At the r²SCAN+rVV10 level, Ge1 La1 O6 Sb1 in No. 149 shows a volumetric mass density of 6.02 g/cm³, a decomposition energy (negative if stable) of -31 meV/atom and an atomisation energy per atom of 5.55 eV/atom.